First-principles data

Rb2Co4Zn2O7 in P4_2/mnm / PBE+U / E_form -1.43 eV atom⁻¹
sinoite (disilicon dinitride oxide) / DFT-LDA / E_form -1.96 eV atom⁻¹ [experimental value: formation enthalpy = -887.5 kJ/mol (sinoite, 298.15 K)]
SnSeTe in P-3m1 / vdW-DF-cx / E_form -0.17 eV atom⁻¹
ordered PdGe0.25Si0.75 in Pm / SevenNet-0 (machine-learned potential) (remark: doubtful: it relaxed to a cell whose proportions differ from the given one's by over 8%) / E_form -0.53 eV atom⁻¹